First-principles data

reaction MoOCl3(g) + Al(CH3)3(g) → Mo(s) + AlCl3(g) + CO(g) + 1/2 H2(g) + 2 CH4(g) / CCSD(T) with measured sublimation enthalpies / reaction enthalpy at 298 K -3.46 eV